Simulation summary

When O2* → 2 O* on acac-precovered Ir(111) (3.1 acac/nm²) (1.61 nm² cell, acac: acetylacetonate) is calculated with rev-vdW-DF2 (remark: the layer has a lower arrangement that the search missed; the barrier may be far too high, as the path may not begin at the reactant's lowest pose; counts from the reactant's rearranged layer; the top may be too high, as its layer is in a higher form than the reactant's; the search may have missed a lower arrangement of the layer), the d(O–O) at the saddle point for the bond being cleaved is 1.61 angstrom, the imaginary frequency of the transition state (magnitude, rigid slab) is 367 1/cm, the net QTAIM charge on the adsorbate in the transition state is -0.99 e and the zero-point energy contribution to the forward activation barrier is -0.04 eV.